We ran PBEsol on the (100) face of V3Ga2 in P4/mbm (thickness t = 6.5 Å) and found that its surface energy is 2.6 J/m2.
When the (100) face of YTaN2O in Pnma (thickness t = 8.5 Å) is calculated with HISS+SOC (remark: doubtful: it includes the strain energy of another functional's geometry), the surface energy is 1.9 J/m2.
When the (11-20) face of BaRhCu2 in R3m (thickness t = 6.4 Å) is calculated with HSE06 (remark: doubtful: it includes the strain energy of another functional's geometry), the surface energy is 0.9 J/m2.
We ran r2SCAN on the (110) face of Zr3CAs in Cmcm (thickness t = 6.6 Å) and found that its surface energy is 2.2 J/m2.
We ran HSE06 on the (100) face of ZrVAg in P4/nmm (thickness t = 10.7 Å) (remark: doubtful: it includes the strain energy of another functional's geometry) and found that its surface energy is 1.8 J/m2.
When the (110) face of TiNbCN in I41md (thickness t = 6.1 Å) is calculated with r2SCAN, the surface energy is 3.1 J/m2.
We ran PBEsol on the (10-10) face of ZrNiGe in P63mc (thickness t = 3.5 Å) and found that its surface energy is 2.3 J/m2.
When the (010) face of Y2ScAu in Imm2 (thickness t = 5.1 Å) is calculated with r2SCAN, the surface energy is 1.1 J/m2.
When the (010) face of ordered In0.8Ga0.2P0.8As0.2 in Imm2 (thickness t = 4.1 Å) is calculated with MACE-MPA-0 (machine-learned potential), the surface energy is 0.5 J/m2.
We ran LDA on the (11-20) face of Ca2BiS in R-3m (thickness t = 4.0 Å) (remark: doubtful: it includes the strain energy of another functional's geometry) and found that its surface energy is 0.7 J/m2.
We ran r2SCAN on the (0001) face of D019 Ni3Sn (thickness t = 8.4 Å) and found that its surface energy is 1.6 J/m2.
When the (100) face of MoMn2B4 in Immm (thickness t = 4.5 Å) is calculated with HSE06 (remark: doubtful: it includes the strain energy of another functional's geometry), the surface energy is 2.9 J/m2.
When the (101) face of V3Cr2Ru in P4/mmm (thickness t = 11.0 Å) is calculated with r2SCAN, the surface energy is 3.4 J/m2.
We ran r2SCAN on the (100) face of FrLiPo in P4/nmm (thickness t = 15.4 Å) and found that its surface energy is 0.2 J/m2.
When the (10-10) face of Hf2AlB6 in P6/mmm (thickness t = 18.5 Å) is calculated with optB88-vdW (remark: doubtful: it includes the strain energy of another functional's geometry), the surface energy is 3.4 J/m2.
We ran sX-LDA on the (11-20) face of CdCN2 (cadmium carbodiimide) in R-3m (thickness t = 8.8 Å) (remark: doubtful: it includes the strain energy of another functional's geometry) and found that its surface energy is 0.7 J/m2.
When the (010) face of Ba3In2As4 in C2/m (thickness t = 8.8 Å) is calculated with r2SCAN, the surface energy is 0.6 J/m2.
We ran r²SCAN+SOC on the (010) face of Ag2TlAsS4 in I222 (thickness t = 16.9 Å) (remark: doubtful: it includes the strain energy of another functional's geometry) and found that its surface energy is 0.2 J/m2.
We ran r²SCAN+D3(BJ) on the (010) face of Zr5In in Cmmm (thickness t = 6.8 Å) (remark: doubtful: it includes the strain energy of another functional's geometry) and found that its surface energy is 2.1 J/m2.
When the (110) face of Rh2CuAl in Fm-3m (thickness t = 6.3 Å) is calculated with PET-MAD-S 1.6 (machine-learned potential), the surface energy is 2.2 J/m2.
We ran PBEsol on the (0001) face of Ag3Zn3In in P63/m (thickness t = 4.6 Å) and found that its surface energy is 0.8 J/m2.
We ran HISS on the (001) face of BaTeS3 in Pnma (thickness t = 16.5 Å) (remark: doubtful: it includes the strain energy of another functional's geometry) and found that its surface energy is 0.3 J/m2.
We ran PBEsol on the (100) face of Ba2ThAg2Se5 in C2/m (thickness t = 6.3 Å) and found that its surface energy is 0.5 J/m2.
When the (0001) surface of Ba3RuN3 in P63/m (8.2 Å film) is calculated with PET-OMat-S (machine-learned potential), the surface energy is 0.3 J/m2.